Simulation summary

RuSi (ruthenium monosilicide) (#221), Sb interstitial migration
functional: PBEsol on r²SCAN geometries
remark: not checked against measurements
3D migration barrier: 2.46 eV
highest saddle-point energy along the Sb diffusion path relative to bulk Sb: 11.37 eV

V_Pd on PdSi(100) (MnP prototype, Si termination), ideal cut
functional: PBEsol
remark: the same calculation in r2SCAN missed its lab check on pure metals' adatoms; its lowest form is Si vacancy plus Si on Pd's site; another, rearranged cut of this plane is lower; this ideal face wouldn't be stable in equilibrium
E$_{m∥}$, migration barrier in the [010] direction: 1.14 eV
E$_{TS}$ − E(unreconstructed defect) for migration along [010]: 0.63 eV
activation energy for migration across [010]: 1.28 eV
energy barrier for migration transverse to [010] from the lowest metastable minimum on the path: 1.09 eV
saddle-point energy for hopping across [010], referenced to the unreconstructed defect: 0.77 eV

V$_{2}$AlC (vanadium aluminium carbide) (#194), vacancy-mediated migration of Cr, on Al's site, paired with a vacancy of Al
functional: optB86b-vdW on r²SCAN geometries
remark: not checked against measurements; activation energies built on it missed their lab check
migration barrier within the (001) plane: 1.01 eV
energy of the highest solute–vacancy exchange transition state above the lowest-energy solute–vacancy pair: 1.01 eV

TiN (titanium mononitride) (#225), Os interstitial migration
functional: RPBE on r²SCAN geometries
remark: not checked against measurements
3D migration barrier: 0.90 eV
highest saddle-point energy along the Os diffusion path relative to bulk Os: 11.16 eV

Al$_{3}$Ni$_{2}$ (#164), vacancy-mediated migration of Mo, on Al's site, paired with a vacancy of Al
functional: optB86b-vdW on r²SCAN geometries
remark: not checked against measurements; a lower resting form in this method isn't counted; activation energies built on it missed their lab check
migration barrier within the (001) plane: 0.89 eV
upper bound on the 3D migration barrier: 1.17 eV
energy of the highest solute–vacancy exchange transition state above the lowest-energy solute–vacancy pair: 0.97 eV

NiSi (nickel monosilicide) (#62), vacancy-mediated migration of Ir, on Ni's site, paired with a vacancy of Ni, axes b < a < c
functional: r²SCAN
remark: not checked against measurements; activation energies built on it missed their lab check
energy barrier for migration parallel to [100]: 3.06 eV
upper bound on the 3D migration barrier: 3.13 eV
energy of the highest solute–vacancy exchange transition state above the lowest-energy solute–vacancy pair: 3.06 eV

HfN (Fm-3m), Be migration by the vacancy mechanism, on Hf's site, paired with a vacancy of Hf
functional: r²SCAN
remark: not checked against measurements; activation energies built on it missed their lab check
3D migration barrier: 3.54 eV
energy of the highest solute–vacancy exchange transition state above the lowest-energy solute–vacancy pair: 0.80 eV

NiAl (nickel monoaluminide) (#221), vacancy-mediated migration of Hf, starting from Hf on Ni's site and a vacancy of Ni, whose lowest pair has Hf moved to Al's site
functional: RPBE on r²SCAN geometries
remark: not checked against measurements; an upper bound; activation energies built on it missed their lab check
3D migration barrier: 2.40 eV
energy of the highest solute–vacancy exchange transition state above the lowest-energy solute–vacancy pair: 1.04 eV

Mo3Si (Pm-3n), Ru migration by the vacancy mechanism, on Mo's site, paired with a vacancy of Mo
functional: PBEsol on r²SCAN geometries
remark: not checked against measurements; an upper bound; activation energies built on it missed their lab check
energy barrier for migration parallel to [010]: 3.00 eV
upper bound on the 3D migration barrier: 3.02 eV
energy of the highest solute–vacancy exchange transition state above the lowest-energy solute–vacancy pair: 2.41 eV

V$_{2}$N (divanadium nitride) (#162), Zn interstitial migration
functional: RPBE on r²SCAN geometries
remark: not checked against measurements
migration barrier within the (001) plane: 1.33 eV
3D migration barrier: 2.46 eV
highest saddle-point energy along the Zn diffusion path relative to bulk Zn: 6.48 eV

diffusion of the interstitial N along the coincidence interface of tetragonal WSi2(110) with N-terminated TiN(111), matched at 4:9 surface cells, rotated by 0.2°, TiN strained by 1.2% and 0.4%
functional: RPBE
remark: the same calculation in r2SCAN missed its lab check; an idealized interface; some host atoms leave their sites in the lowest form
barrier height for diffusive migration along [$\bar{1}$11]: 1.62 eV
in-plane migration barrier perpendicular to [$\bar{1}$11]: 2.03 eV
minimum migration barrier over directions, relative to the bulk value: 0.81 eV
migration barrier in the easiest direction minus the bulk's, plus the segregation energy: -2.49 eV

WN (Pm-3m), Rh migration by the interstitial mechanism
functional: RPBE on r²SCAN geometries
remark: not checked against measurements
3D migration barrier: 4.44 eV
highest saddle-point energy along the Rh diffusion path relative to bulk Rh: 7.06 eV